Simulation summary

We ran r²SCAN on Mg3Nb6O11 (space group P-3m1) and found that its calculated density is 5.66 g/cm^3, its formation energy ΔE_cp relative to the most competing phases is -18 meV per atom and its E_coh is 6.43 eV atom⁻¹.
We ran r²SCAN on monoclinic C2FeY2 (space group No. 12) and found that its calculated density is 5.34 g/cm^3, its formation energy ΔE_cp relative to the most competing phases is 28 meV per atom, its E_coh is 5.97 eV atom⁻¹ and its electronic density of states at the Fermi level N(E_F) is 0.46 per eV per atom.
When monoclinic Co2Fe8Si (space group No. 12) is calculated with r²SCAN, the calculated density is 7.85 g/cm^3, the formation energy ΔE_cp relative to the most competing phases is 16 meV per atom, the E_coh is 4.84 eV atom⁻¹ and the electronic density of states at the Fermi level N(E_F) is 0.40 per eV per atom.
When Al2CTe (space group I-42d) is calculated with r²SCAN, the calculated density is 4.31 g/cm^3, the formation energy ΔE_cp relative to the most competing phases is 103 meV per atom and the E_coh is 4.53 eV atom⁻¹.
When BaTe (Fm-3m) is measured, the density is 5.13 g/cm³ (298 K) and the cohesive energy is 707 kJ/mol (heats of formation). When rock-salt BaTe (space group Fm-3m) is calculated with r2SCAN+rVV10, the calculated density is 5.10 g/cm^3, the formation energy ΔE_cp relative to the most competing phases is -314 meV per atom and the E_coh is 4.48 eV atom⁻¹.
We ran r2SCAN+rVV10 on monoclinic BaKO10W3 (space group No. 12) (spin-unpolarized) and found that its calculated density is 7.43 g/cm^3, its E_coh is 6.31 eV atom⁻¹ and its electronic density of states at the Fermi level N(E_F) is 0.064 per eV per atom.
When rock-salt LuBi (space group Fm-3m) is calculated with r2SCAN+rVV10, the calculated density is 10.87 g/cm^3, the formation energy ΔE_cp relative to the most competing phases is -300 meV per atom, the E_coh is 4.50 eV atom⁻¹ and the electronic density of states at the Fermi level N(E_F) is 0.11 per eV per atom.
As measured, FLaS (P4/nmm) has a density of 5.54 g/cm³ (tetragonal PbFCl type, 298 K, directly measured, not X-ray). When PbFCl-type FLaS is calculated with r2SCAN+rVV10, the calculated density is 5.57 g/cm^3, the formation energy ΔE_cp relative to the most competing phases is -49 meV per atom and the E_coh is 6.23 eV atom⁻¹.
When monoclinic Ba2GeO10Si3 (space group No. 4) is calculated with r²SCAN, the calculated density is 3.97 g/cm^3, the formation energy ΔE_cp relative to the most competing phases is 17 meV per atom and the E_coh is 6.08 eV atom⁻¹.
We ran r²SCAN on monoclinic Co5Fe2 (space group No. 12) and found that its calculated density is 8.59 g/cm^3, its formation energy ΔE_cp relative to the most competing phases is 11 meV per atom, its E_coh is 4.82 eV atom⁻¹ and its electronic density of states at the Fermi level N(E_F) is 0.70 per eV per atom.
We ran r²SCAN on tetragonal BeCaCd2O4 (space group No. 121) and found that its calculated density is 5.27 g/cm^3, its formation energy ΔE_cp relative to the most competing phases is 175 meV per atom and its E_coh is 4.42 eV atom⁻¹.
When monoclinic Hf2N3Y2 (space group No. 12) is calculated with r²SCAN, the calculated density is 9.03 g/cm^3, the formation energy ΔE_cp relative to the most competing phases is 45 meV per atom, the E_coh is 6.72 eV atom⁻¹ and the electronic density of states at the Fermi level N(E_F) is 0.29 per eV per atom.
When N2O (solid, Pa-3) is measured, the density is 1.605 g/cm³ (78 K). When N2O (space group Pnma) is calculated with optB86b-vdW, the calculated density is 1.56 g/cm^3 and the formation energy ΔE_cp relative to the most competing phases is 189 meV per atom.
When orthorhombic Al3O7PrSr (space group No. 35) is calculated with r²SCAN, the calculated density is 4.34 g/cm^3 and the formation energy ΔE_cp relative to the most competing phases is 4 meV per atom.
When cubic Cd7MgO8 (space group No. 225) is calculated with HSE, the calculated density is 7.72 g/cm^3 and the formation energy ΔE_cp relative to the most competing phases is 37 meV per atom.
In the lab, Sc2S3 (Fddd) shows a density of 2.91 g/cm³ and a cohesive energy of 5.71 eV per atom (heats of formation). When Sc2S3 (space group R-3) is calculated with r2SCAN+rVV10, the calculated density is 2.89 g/cm^3, the formation energy ΔE_cp relative to the most competing phases is 74 meV per atom and the E_coh is 5.67 eV atom⁻¹.
When Chevrel-phase Mo6NdSe8 is calculated with GGA-PBEsol, the calculated density is 7.48 g/cm^3 and the electronic density of states at the Fermi level N(E_F) is 0.44 per eV per atom.
We ran r2SCAN+rVV10 on tetragonal BiTeZr3 (space group No. 129) and found that its calculated density is 7.94 g/cm^3, its formation energy ΔE_cp relative to the most competing phases is 142 meV per atom, its E_coh is 5.15 eV atom⁻¹ and its electronic density of states at the Fermi level N(E_F) is 0.64 per eV per atom.
We ran r2SCAN+rVV10 on monoclinic AsAuS (space group No. 4) and found that its calculated density is 7.49 g/cm^3, its formation energy ΔE_cp relative to the most competing phases is 161 meV per atom and its E_coh is 3.26 eV atom⁻¹.
When monoclinic Cs2Te6Th3 (space group No. 12) is calculated with r2SCAN+rVV10, the calculated density is 6.06 g/cm^3, the formation energy ΔE_cp relative to the most competing phases is 40 meV per atom, the E_coh is 4.61 eV atom⁻¹ and the electronic density of states at the Fermi level N(E_F) is 0.64 per eV per atom.
When tetragonal BiNbTi2 (space group No. 131) is calculated with r²SCAN, the calculated density is 8.73 g/cm^3, the formation energy ΔE_cp relative to the most competing phases is 80 meV per atom, the E_coh is 4.61 eV atom⁻¹ and the electronic density of states at the Fermi level N(E_F) is 0.73 per eV per atom.
When orthorhombic Hg13La3 (space group No. 38) is calculated with GGA-PBEsol, the calculated density is 12.70 g/cm^3, the formation energy ΔE_cp relative to the most competing phases is 21 meV per atom and the electronic density of states at the Fermi level N(E_F) is 0.54 per eV per atom.
When tetragonal N3TiY2 (space group No. 139) is calculated with r²SCAN, the calculated density is 5.71 g/cm^3, the formation energy ΔE_cp relative to the most competing phases is 186 meV per atom, the E_coh is 6.32 eV atom⁻¹ and the electronic density of states at the Fermi level N(E_F) is 0.26 per eV per atom.
We ran r²SCAN on orthorhombic AsInO3 (space group No. 62) and found that its calculated density is 6.30 g/cm^3, its formation energy ΔE_cp relative to the most competing phases is 43 meV per atom and its E_coh is 4.27 eV atom⁻¹.
We ran r²SCAN on tetragonal CuTa2 (space group No. 140) and found that its calculated density is 14.86 g/cm^3, its formation energy ΔE_cp relative to the most competing phases is 35 meV per atom, its E_coh is 6.57 eV atom⁻¹ and its electronic density of states at the Fermi level N(E_F) is 0.62 per eV per atom.
We ran r²SCAN on orthorhombic Be2GaTi2 (space group No. 65) and found that its calculated density is 4.74 g/cm^3, its formation energy ΔE_cp relative to the most competing phases is 7 meV per atom, its E_coh is 4.33 eV atom⁻¹ and its electronic density of states at the Fermi level N(E_F) is 0.39 per eV per atom.
We ran r²SCAN on orthorhombic AlCo3Sc3 (space group No. 63) and found that its calculated density is 4.97 g/cm^3, its formation energy ΔE_cp relative to the most competing phases is 72 meV per atom, its E_coh is 4.57 eV atom⁻¹ and its electronic density of states at the Fermi level N(E_F) is 0.58 per eV per atom.
We ran r²SCAN on orthorhombic AgLi3 (space group No. 59) and found that its calculated density is 3.19 g/cm^3, its formation energy ΔE_cp relative to the most competing phases is -4 meV per atom, its E_coh is 2.02 eV atom⁻¹ and its electronic density of states at the Fermi level N(E_F) is 0.33 per eV per atom.
In the lab, NNb2 (hexagonal close-packed, P63/mmc) shows a density of 8.08 g/cm³ (pycnometry). When β-NNb2 (space group No. 162) is calculated with GGA-PBEsol, the calculated density is 8.38 g/cm^3, the formation energy ΔE_cp relative to the most competing phases is -151 meV per atom and the electronic density of states at the Fermi level N(E_F) is 0.38 per eV per atom.
We ran r²SCAN on Sr3CaGe8 (space group R32) and found that its calculated density is 4.86 g/cm^3, its formation energy ΔE_cp relative to the most competing phases is 82 meV per atom, its E_coh is 3.70 eV atom⁻¹ and its electronic density of states at the Fermi level N(E_F) is 0.06 per eV per atom.
In the lab, PtSe2 (P-3m1) shows a density of 9.53 g/cm³. We ran r2SCAN+rVV10 on 1T-PtSe2 (space group P-3m1) and found that its calculated density is 9.19 g/cm^3, its formation energy ΔE_cp relative to the most competing phases is -106 meV per atom, its E_coh is 4.25 eV atom⁻¹ and its electronic density of states at the Fermi level N(E_F) is 0.08 per eV per atom.
When orthorhombic Ca2Ga2O5 (space group No. 46) is calculated with r²SCAN, the calculated density is 4.58 g/cm^3, the formation energy ΔE_cp relative to the most competing phases is 9 meV per atom and the E_coh is 5.30 eV atom⁻¹.